First-principles data

SnS2 (P-3m1), 1T polytype, in shear on (0001) along [1-100], other stresses relaxed by r2SCAN+rVV10 (remark: the indices depend on the axes' setting, which may be turned 180° about c from the usual one) → interatomic distance of the most elongated Sn-S neighbor pair at 0% applied shear strain 2.572 Å, interatomic distance of the most elongated Sn-S neighbor pair at 1.4% applied shear strain 2.574 Å, interatomic distance of the most elongated Sn-S neighbor pair at 3.5% applied shear strain 2.577 Å, interatomic distance of the most elongated Sn-S neighbor pair at 5.2% applied shear strain 2.578 Å, interatomic distance of the most elongated Sn-S neighbor pair at 6.1% applied shear strain 2.579 Å, interatomic distance of the most elongated Sn-S neighbor pair at 7% applied shear strain 2.578 Å